Simulation summary

compound  symmetry  system  theory  remark  result
bare NiSi (010) substrate (Pnma axes, b < a, c)  -  surface Ni atom (bonded to 5 Si, and to Sn of the adsorbate; level with the adsorbate-free surface's top heavy atom) beside intact adsorbed Sn(NMe2)4, coverage 0.44 per nm²  r2SCAN on r2SCAN+rVV10 geometries  the thin slab distorts; the surface is metastable, as it has a lower form; at best metastable, as a reacted form is lower  atoms-in-molecules (AIM) charge on Ni in the ground state -0.35 e; Bader charge on core-ionised Ni, counting the hole's positive charge 0.00 e
single interstitial Ni atom in a-HfAl<sub>2</sub>O<sub>5</sub>  -  charge +2, mean over cells  DFT-r2SCAN  a learned potential made the glass  Bader charge of Ni at the highest-energy point of the migration path 1.17 e; M<sub>tot</sub> at the migration TS 2 Bohr magnetons; shortest interatomic distance to Ni at the migration transition state 1.91 Å; network deformation energy of the glass in the activated state of the diffusion hop 2.40 eV
single interstitial Ni atom in a-SrTiO<sub>3</sub>  -  charge +2, mean over cells  DFT-r2SCAN  a learned potential made the glass  Bader charge of Ni at the highest-energy point of the migration path 1.17 e; M<sub>tot</sub> at the migration TS 2 Bohr magnetons; shortest interatomic distance to Ni at the migration transition state 1.88 Å; network deformation energy of the glass in the activated state of the diffusion hop 3.49 eV
an extra Ni atom in amorphous As2Se3  -  charge 0, mean over cells' lowest sites  DFT-r2SCAN  a learned potential made the glass; the guest binds to a flaw of the glass in some cells  q<sub>Bader</sub>(Ni) 0.25 e; net spin moment 0.0 Bohr magnetons
Ru (ruthenium)  P6<sub>3</sub>/mmc, #194  Ni<sub>Ru</sub> center, 96-site supercell  DFT-r2SCAN  -  Ni Bader charge 0.02 e; closest Ni-Ru contact 2.63 Å; displacement of Ni from the ideal lattice site 0.00 Å; CN(Ni) 12; defect relaxation volume -2.4 Å^3; isotropic elastic dipole P<sub>iso</sub> -5.0 eV
Si  Fd-3m  cleavage through a sheet of interstitial Ni in the (111) plane, 1.95 Ni per nm² or 1 per 4 primitive cells of the plane, neutral cell, cut between atomic planes 2.36 Å apart, with Ni in the crystal before cleaving  DFT-r2SCAN  -  Ni Bader charge -0.24 e; closest Ni-Si contact 2.294 Å; length increase ΔL perpendicular to the sheet 0.02 Å
Pt  Fm-3m  Ni on Pt's site at the intrinsic stacking fault on (111)  DFT-r2SCAN  -  Bader charge on Ni at the site closest to the fault plane 0.64 e; distance between nickel and its closest atom, for Ni on the site nearest the fault plane 2.702 Å; net atomic charge of Ni from Bader analysis, far from the fault 0.64 e; distance between Ni and its closest neighboring atom, far from the fault 2.725 Å; relaxation volume Ω<sub>rel</sub> in the bulk-like region distant from the fault -3.1 Å^3
single interstitial Ni atom in a-Si<sub>2</sub>N<sub>2</sub>O  -  charge +2, mean over cells' lowest sites  DFT-r2SCAN  a learned potential made the glass; the guest binds to a flaw of the glass in some cells  q<sub>Bader</sub>(Ni) 1.19 e; net spin moment 2 Bohr magnetons